Computed values

1. cubic Ti3Rh (Fm-3m): HSE12s (remark: not the ground state; without LO-TO splitting) maximum zone-center phonon frequency (no LO-TO splitting) 260 cm⁻¹
2. orthorhombic Cd3S2Se (Immm), P = 0.5 GPa: CHGNet 0.3.0 (machine-learned potential) (remark: without LO-TO splitting) maximum zone-center phonon frequency (no LO-TO splitting) 179 cm⁻¹
3. cubic PtAgZn2 (Fm-3m): PET-OMAD-S (machine-learned potential) (remark: without LO-TO splitting) maximum zone-center phonon frequency (no LO-TO splitting) 177 cm⁻¹
4. hexagonal Ni2Co3Pd (P-6m2): PET-OMat-S (machine-learned potential) (remark: without LO-TO splitting) maximum zone-center phonon frequency (no LO-TO splitting) 282 cm⁻¹
5. triclinic CsYIn2I4Br2 (P1): DFT-PBEsol (remark: without LO-TO splitting) maximum zone-center phonon frequency (no LO-TO splitting) 175 cm⁻¹
6. tetragonal Mg3Pt2Au (P4/mmm), (110)-plane biaxial strain: +1.5%, cell clamped out of plane: PET-OMAD-S (machine-learned potential) (remark: without LO-TO splitting) maximum zone-center phonon frequency (no LO-TO splitting) 293 cm⁻¹
7. NiGa2Al6 (P-62m): DFT-PBEsol (remark: without LO-TO splitting) maximum zone-center phonon frequency (no LO-TO splitting) 323 cm⁻¹
8. tetragonal Rh2ZnIn (P4/mmm), (110) in-plane biaxial strain of +1%: DFT-r2SCAN (remark: without LO-TO splitting) maximum zone-center phonon frequency (no LO-TO splitting) 206 cm⁻¹
9. orthorhombic La2InSi2 (Immm): PET-MAD-S 1.6 (machine-learned potential) (remark: without LO-TO splitting) maximum zone-center phonon frequency (no LO-TO splitting) 317 cm⁻¹
10. orthorhombic SrLuAuSTe2 (Cmcm): PET-OMAD-S+D3(BJ) (machine-learned potential) (remark: without LO-TO splitting) maximum zone-center phonon frequency (no LO-TO splitting) 255 cm⁻¹
11. tetragonal Zr2Pt2AlSb (I-42d), keeping the Zr2Ni2AlSb lattice: DFT-HSE06 (remark: without LO-TO splitting) maximum zone-center phonon frequency (no LO-TO splitting) 374 cm⁻¹
12. Sr2ZnSe2F2 (P-4m2), on the lattice of Sr2ZnTe2F2: DFT-PBEsol (remark: without LO-TO splitting) maximum zone-center phonon frequency (no LO-TO splitting) 260 cm⁻¹
13. rhombohedral Sn2Ge3S2Se3 (R3m), P = 0.5 GPa: DFT-r2SCAN (remark: without LO-TO splitting) maximum zone-center phonon frequency (no LO-TO splitting) 257 cm⁻¹
14. GaAlN2 (P4/mmm): DFT-r2SCAN (remark: without LO-TO splitting) maximum zone-center phonon frequency (no LO-TO splitting) 675 cm⁻¹
15. orthorhombic Ta5Ge (Cmmm), keeping the Ta5Sn lattice: DFT-PBEsol (remark: without LO-TO splitting) maximum zone-center phonon frequency (no LO-TO splitting) 178 cm⁻¹
16. triclinic LaYO4 (P1), (010) in-plane biaxial strain of +1.5%: DFT-r2SCAN (remark: without LO-TO splitting) maximum zone-center phonon frequency (no LO-TO splitting) 842 cm⁻¹
17. triclinic Sn3Pb5O12 (P1): DFT-r2SCAN (remark: without LO-TO splitting) maximum zone-center phonon frequency (no LO-TO splitting) 625 cm⁻¹
18. monoclinic Cu2HgSiSSe3 (Cm): WC (remark: without LO-TO splitting) maximum zone-center phonon frequency (no LO-TO splitting) 465 cm⁻¹
19. trigonal Fe2Co3Ge (P-3m1): DFT-r2SCAN (remark: without LO-TO splitting) maximum zone-center phonon frequency (no LO-TO splitting) 269 cm⁻¹
20. HfGaSe (P4/nmm): DFT-PBEsol (remark: without LO-TO splitting) maximum zone-center phonon frequency (no LO-TO splitting) 226 cm⁻¹
21. GdCuMnGe2 (I-4m2), -1.2% biaxial strain in the (100) plane: DFT-PBEsol (remark: without LO-TO splitting) maximum zone-center phonon frequency (no LO-TO splitting) 277 cm⁻¹
22. orthorhombic Ga3AlSb4 (Amm2), +1.2% uniaxial deformation along [001]: DFT-HSE06 (remark: without LO-TO splitting) maximum zone-center phonon frequency (no LO-TO splitting) 327 cm⁻¹
23. monoclinic Ta2WO8 (Cm): MACE-MPA-0 (machine-learned potential) (remark: doubtful; without LO-TO splitting) maximum zone-center phonon frequency (no LO-TO splitting) 859 cm⁻¹
24. In2GaN2As (P3m1), +4.5% shear strain between [1-100] and [11-20]: DFT-PBEsol (remark: without LO-TO splitting) maximum zone-center phonon frequency (no LO-TO splitting) 584 cm⁻¹
25. hexagonal Zr4SbC2As (P-6m2): PET-OMAD-S (machine-learned potential) (remark: without LO-TO splitting) maximum zone-center phonon frequency (no LO-TO splitting) 530 cm⁻¹
26. tetragonal MnFe2Ni (I4/mmm): DFT-PBEsol (remark: doubtful; without LO-TO splitting) maximum zone-center phonon frequency (no LO-TO splitting) 279 cm⁻¹
27. tetragonal AgCuAsO4 (I-4), shear strain of +4.5% between the [100] and [001] directions: DFT-PBEsol (remark: without LO-TO splitting) maximum zone-center phonon frequency (no LO-TO splitting) 744 cm⁻¹
28. hexagonal Sc2AsTe (P6_3/mmc), (0001) in-plane biaxial strain of -2%: PET-OMat-S (machine-learned potential) (remark: without LO-TO splitting) maximum zone-center phonon frequency (no LO-TO splitting) 253 cm⁻¹
29. trigonal CsK2ScP2O8 (P-3m1): DFT-HSE06 (remark: without LO-TO splitting) maximum zone-center phonon frequency (no LO-TO splitting) 1172 cm⁻¹
30. rhombohedral RbLi2YCl6 (R-3), P = 6 GPa: DFT-PBEsol (remark: without LO-TO splitting) maximum zone-center phonon frequency (no LO-TO splitting) 381 cm⁻¹
31. Ba4PI4Br (C2/m), +0.8% biaxial strain in the (100) plane: DFT-r2SCAN (remark: without LO-TO splitting) maximum zone-center phonon frequency (no LO-TO splitting) 200 cm⁻¹
32. orthorhombic Ga3AlP2Sb2 (Cmm2), under uniaxial strain of +4.5% in the [001] direction, other dimensions fixed: B3LYP (remark: without LO-TO splitting) maximum zone-center phonon frequency (no LO-TO splitting) 347 cm⁻¹